DFT results

## Ga$_3$NPAs in No. 44, (100) facet, film thickness 3.7 Å
HSE06 hybrid DFT results
mean nearest-neighbour (NN) spacing: 2.104 Å
film thickness (nucleus to nucleus): 4.027 Å
separation of the closest pair of atoms: 1.844 Å

## Ca$_2$Al$_2$O$_5$ (dicalcium aluminate) in No. 46
HSE06 hybrid DFT results
heat of formation: -3.16 eV atom⁻¹
measured: Ca2Al2O5 (phase not stated): formation enthalpy -704 kcal/mol (298 K)